First-principles data

We ran DFT-r2SCAN on trigonal Zn2Cu2Sr3Sb4 [P-3m1] and found that its net magnetic moment μ is 0.00 μB per atom.

We ran anisotropic Eliashberg theory in PBEsol, with spin-orbit coupling on BaPtSb [P-6m2] and found that its Tc within anisotropic Migdal-Eliashberg theory (SOC included) is 3.7 K.

When rhombohedral Pb2BaP2 [R-3m] is calculated with DFT-r2SCAN, the volume is 31.4 Å³/atom.

We ran DFT-PBEsol on ScNbO4 [I41md] and found that its net magnetic moment μ is 0.00 μB per atom.

When cubic InPd3Li [Pm-3m] is calculated with DFT-r2SCAN, the mass per unit volume is 9.37 g/cm3, the energy above the convex hull of competing phases is 438 meV/atom and the electronic density of states at the Fermi level N(E_F) is 0.14 per eV per atom.

We ran r²SCAN+rVV10 on monoclinic sodium metaborate [P2_1] and found that its formation enthalpy is -2.42 eV per atom. When Na2B2O4 (R-3c) is measured, the formation enthalpy is -471.8 kcal/mol (298 K).

We ran DFT-r2SCAN on tetragonal SnAlTh4 [I422] and found that its ρ_ph(300 K) along the best-conducting direction (r2SCAN) is 27.09 μΩ cm.

When LiCuMg2N2 [R3m] is calculated with DFT-r2SCAN, the volume is 10.8 Å³/atom.

When KNb3O7 [I-4m2] is calculated with DFT-r2SCAN, the net magnetic moment μ is 0.00 μB per atom.

We ran r²SCAN+rVV10 with independent particles and HSE06's gap, where absorption reaches 1 per μm on monoclinic NBBF [Cc] (gap: HSE06, wavelength: 589, thickness: 500) and found that its photon energy at which the absorption coefficient reaches 1 μm⁻¹ is 7.70 eV.

When hexagonal Pd2Tc3Li [P-6m2] is calculated with isotropic Eliashberg theory in r²SCAN, the isotropic Eliashberg T_c (r2SCAN) is 15.4 K.

When tetragonal NaRbTe [P4/nmm] is calculated with DD-RSH-CAM with spin-orbit coupling, the calculated bandgap difference (lowest direct − fundamental, DD-RSH-CAM) is 0.04 eV.

We ran DFT-r2SCAN on rhombohedral Na3SeO3F [R3m] and found that its volume is 13.2 Å³/atom.

When tetragonal bismuth oxysulfide [I4/mmm] is calculated with r²SCAN+rVV10 (remark: without LO-TO splitting), the top zone-centre optical mode is 465 cm^-1.

We ran DFT-r2SCAN on cubic Rh3H8 [Pm-3m] and found that its mass per unit volume is 7.11 g/cm3, its cohesive energy (E_coh) is 3.21 eV per atom and its electronic density of states at the Fermi level N(E_F) is 0.29 per eV per atom.

When hexagonal Nb3TlS6 [P-62m] is calculated with DFT-r2SCAN, the mass per unit volume is 4.70 g/cm3, the energy above the convex hull of competing phases is 6 meV/atom, the cohesive energy (E_coh) is 5.11 eV per atom and the electronic density of states at the Fermi level N(E_F) is 0.50 per eV per atom.